Simulation summary

| crystal | space group | system | functional | largest shift of a host atom [Å] |
|---|---|---|---|---|
| Pb₃ZrTi₂O₉ | Cmm2 | Zr_Ti⁰ center, 30-atom supercell | DFT-PBE | 0.139 |
| ordered Ga₀.₅Al₀.₅As | R3m | Gaᵢ⁰ center, 32-atom supercell | DFT-PBE | 0.182 |
| Pd₃Bi₂S₂ | R-3m | Bi_Pd⁰ center, 28-atom supercell | DFT-PBEsol | 0.399 |
| HfZrCN | P4/mmm | neutral H interstitial, 32-atom cell | DFT-PBE | 0.105 |
| ordered AlP₀.₄As₀.₆ | R3m | Liᵢ⁰ center, 40-atom supercell | DFT-PBEsol | 0.064 |
| ilmenite-type CaSnO₃ | - | Liᵢ⁰ center, 30-atom supercell | DFT-PBEsol | 0.167 |
| normal spinel MgIn₂O₄ | - | Hᵢ⁰ center, 28-atom supercell | DFT-r2SCAN | 0.379 |
| WMo₂C₃ | P-6m2 | Nᵢ⁰ center, 24-atom supercell | DFT-r2SCAN | 0.568 |
| In₃AlGa₂P₃As₃ | P31m | Hᵢ⁰ center, 36-atom supercell | DFT-PBE | 0.819 |
| Hf₂CO | R-3m | Nᵢ⁰ center, 28-atom supercell | DFT-PBEsol | 1.968 |
| rock-salt NaCl | - | Cuᵢ⁰ center, 32-atom supercell | DFT-PBEsol | 0.325 |
| ordered Sc₀.₅In₀.₁₂₅Al₀.₃₇₅N | C2/m | Hᵢ⁰ center, 48-atom supercell | DFT-PBE | 0.248 |